Computed values

According to DFT-r2SCAN, an O atom (bonded to 3 In and 1 Ga; 2.81 Å from the defect) at an O vacancy holding one H (charge -1; as H on metal; the missing O was bonded to 2 Ga and 1 Zn; nearest metals Ga at 1.9 Å, Zn at 2.5 Å, Ga at 2.9 Å, Ga at 3.1 Å and In at 3.6 Å) in amorphous InGaZnO4 (remark: such values missed their lab check; a learned potential made the glass; metals trap two of the electrons, and in HSE06 such forms are almost never as stable as charge +1; includes a lasting rearrangement of the glass) has a ¹⁷O NMR quadrupolar coupling parameter C_Q of -2.68 MHz and an electric-field-gradient (EFG) asymmetry η of 0.59.